Simulation summary

Crystal  Space group  Case  observed  Theory  Remark  Result
monoclinic hafnium oxide  P21/c, monoclinic  molybdenum in an interstitial position, lowest-energy structure taken separately for each charge  -  HSE  the spin is unsure; not checked against measurements  charge-state transition level (+1/0) referenced to the VBM 4.41 eV; shift per unit pressure of the (+1/0) defect level measured from the valence band edge, E_T − E_V -3 meV/GPa; pressure dependence of the (+1/0) level depth below E_C, d(E_C − E_T)/dP 4 meV/GPa
4H-silicon carbide  P63mc, hexagonal  tungsten on the silicon site, Wyckoff 2a site, 4-fold coordinated by C, mean neighbour distance 1.88 Å  SiC (4H, P63mc): defect level below the conduction band 1.45 eV (for W, deep donor (+/0), approximate optical photoionization threshold, photo-induced absorption threshold)  DD-RSH-CAM  spin-orbit coupling matters here, and is left out; less sure for a partly filled d or f shell  charge-state transition level (+2/+1) referenced to the VBM 1.12 eV; charge-state transition level (+2/+1) under the CBM 2.21 eV; charge-state transition level (+1/0) referenced to the VBM 1.74 eV; charge-state transition level (+1/0) under the CBM 1.59 eV
beta-silicon nitride  P63/m, hexagonal  sulfur on the nitrogen site, 3-fold Si-coordinated N site, mean distance 1.73 Å, total magnetic moment 0 μB for q = +1 and 1 μB for q = 0  -  r²SCAN  one charge is never the lowest (negative U); this method missed its lab check  charge-state transition level (+1/0) referenced to the VBM 3.46 eV; charge-state transition level (+1/0) under the CBM 1.52 eV
N_O defect in amorphous InGaZnO4 with a low mass density of 5.53 g cm⁻³  -  O site, original bond lengths 1.83 Å (Ga), 1.98 Å (Zn), 2.16 Å (In), 2.49 Å (Zn)  -  HSE  a learned potential made the glass; not checked against measurements, and a related check on crystals missed; one site in one model  charge-state transition level (+1/-1) referenced to the VBM 1.46 eV
Cr_S point defect in suspended monolayer 2H-MoS2  -  -  -  HSE  such values missed their lab check  charge-state transition level (+1/0) referenced to the VBM 0.57 eV; charge-state transition level (+1/0) under the CBM 1.65 eV; charge-state transition energy E(+1/0) on the absolute vacuum scale -5.80 eV; charge-state transition level (0/-1) referenced to the VBM 1.54 eV; charge-state transition level (0/-1) under the CBM 0.69 eV; charge-state transition energy E(0/-1) on the absolute vacuum scale -4.84 eV
monoclinic arsenic triselenide  -  fluorine on the selenium site, Wyckoff position 4e, coordinated by 2 As at 2.41 Å on average  -  HSE  this method missed its lab check  charge-state transition level (+1/0) referenced to the VBM 0.97 eV; charge-state transition level (+1/0) under the CBM 1.08 eV; charge-state transition level (0/-1) referenced to the VBM 1.22 eV; charge-state transition level (0/-1) under the CBM 0.83 eV
t-zirconia  -  palladium on the zirconium site  -  DD-RSH-CAM  less sure for a partly filled d or f shell; an unsure finite-size correction  charge-state transition level (+6/+2) referenced to the VBM 1.59 eV; charge-state transition level (+6/+2) under the CBM 5.08 eV
2H-WS2  P63/mmc  Y on W's site  -  DD-RSH-CAM  a charge may not be stable; this method missed its lab check  charge-state transition level (-2/-3) referenced to the VBM 1.58 eV; charge-state transition level (-2/-3) under the CBM 0.04 eV
silicon-I  -  substitutional rhenium atom, lowest-energy structure taken separately for each charge  Si (Fd-3m): defect level below the conduction band 0.35 eV (single crystal, for Re, donor, DLTS)  r²SCAN  one charge would lose its carrier to a band  charge-state transition level (+1/0) referenced to the VBM -0.15 eV; shift per unit pressure of the (+1/0) defect level measured from the valence band edge, E_T − E_V -10 meV/GPa; pressure dependence of the (+1/0) level depth below E_C, d(E_C − E_T)/dP -8 meV/GPa
ferroelectric LiNbO3  R3c  interstitial Mo  -  HSE  a lower state may be missing; less sure for a partly filled d or f shell; an unsure finite-size correction; a charge may not be stable; the host's gap is unsure; the guest may have taken a host atom's site; this method missed its lab check  charge-state transition level (+6/+5) referenced to the VBM 2.64 eV; charge-state transition level (+6/+5) under the CBM 2.59 eV
wurtzite GaN  P63mc  Au on Ga's site, net spin 1 μB at charge -1 and 0 μB at charge -2  -  r²SCAN  this method missed its lab check  charge-state transition level (-1/-2) referenced to the VBM 1.79 eV; charge-state transition level (-1/-2) under the CBM 0.57 eV
GeSi3  P-4m2  Al on Si's site, an ordered alloy, on the 2g site with 2 Si + 2 Ge neighbours at a mean 2.38 Å  -  r2SCAN with HSE06 band edges + a hydrogenic model with r2SCAN's band mass  this method missed its lab check  charge-state transition level (0/-1) referenced to the VBM 0.03 eV; charge-state transition level (0/-1) under the CBM 0.90 eV